Zn3AgSr4 (Pmm2, no. 25) by DFT (r2SCAN) → bulk modulus B 27 GPa
MnSr2S2F2 (P-4m2, no. 115) by DFT (r2SCAN) → bulk modulus B 62 GPa
AlTi4SiN2 (P-6m2, no. 187) by DFT (r2SCAN) → bulk modulus B 178 GPa
PtNiCa2O6 (P21/c, no. 14) by r²SCAN+U → bulk modulus B 142 GPa
NiEuGe (P21/c, no. 14) by DFT (r2SCAN) → bulk modulus B 62 GPa
Ga5Lu3O12 (Ia-3d, no. 230) by DFT (r2SCAN) → bulk modulus B 182 GPa
Sn4Au3AgCa2 (P-4m2, no. 115) by DFT (r2SCAN) → bulk modulus B 70 GPa
ThCe3O8 (Pm-3m, no. 221) by DFT (r2SCAN) → bulk modulus B 192 GPa